Computed values

| Compound | Space group | Functional | Average DOS within approximately ±0.4 eV of the Fermi level [states/eV per atom] | E_mix (ref. NbPd8 and NbAu8, both I4/mmm) [meV/atom] |
|---|---|---|---|---|
| NbPdAu7 | Imm2 | PBEsol | 0.730 | -6.422 |